Simulation summary

formula & system & method & d_min(Pb–Br) [Å] \\
\hline
gaseous PbBr3⁺ & singlet, rearranged, cation of: lead tribromide & ωB97X-D3(BJ) & 2.497 \\